First-principles data

| Compound | Space group | System | Theory | Remark | Result |
|---|---|---|---|---|---|
| Sr3WO6 | P21/c | holes | HSE06 with spin–orbit coupling | The holes are so heavy that they may hop rather than move in bands, which the calculation assumes | highest power factor over relaxation time (300 K) 16 ×10¹⁰ W/(m K² s); highest power factor over relaxation time (600 K) 17 ×10¹⁰ W/(m K² s); highest power factor over relaxation time (900 K) 17 ×10¹⁰ W/(m K² s) |
| NaPb2IO6 | P21/c | - | DFT (r2SCAN) | - | static dielectric constant 37.6 |
| BeB2C2 | Pmmn | at 300 K | DFT (r2SCAN) | - | cubic forces at classical thermal displacements percent of harmonic 10; four phonon percent of heat carrying phonons scattering 4; tunnelling percent of conductivity 0.00 |
| NaZn(CO3)(OH) | Pc | - | DFT (r2SCAN) | - | static dielectric constant 7.6 |